Relaxed structures from a DFT study of a free-standing 0.64 nm thick (111) film of TaC (Fm-3m); 5 atomic layers, both faces Ta-terminated

They can include metastable forms, forms that only their symmetry keeps from distorting, and reference structures, such as a clean host or a free molecule. Many lattices were held, and may come from another functional.

A film (2 C and 3 Ta atoms), relaxed in PBEsol:
5
Lattice="3.1587 0 0 1.5793 2.7355 0 0 0 20.2" pbc="T T F"
Ta 3.159 1.824 7.695
C 0 0 8.773
Ta 1.579 0.912 10.1
C 3.159 1.824 11.427
Ta 0 0 12.505

A film (2 C and 3 Ta atoms), relaxed in r2SCAN:
5
Lattice="3.1587 0 0 1.5793 2.7355 0 0 0 20.2" pbc="T T F"
Ta 3.159 1.824 7.667
C 0 0 8.761
Ta 1.579 0.912 10.1
C 3.159 1.824 11.439
Ta 0 0 12.533
